First-principles data

HISS run on •C≡Si3 center with F added close to the SiO2/4H-SiC{0001} interface of model 3, d = 0.9 Å into 4H-SiC, interface 2: SiO2/C-face 4H-SiC(000-1) (remark: one site in one model; a lower structure may be missing; a nearby site is lower; a lower state of another sort isn't counted; includes a wider rearrangement of the stack; the same calculation in HSE06 missed its lab check) finished: defect level (0/-2) above E_V of 4H-SiC = 3.42 eV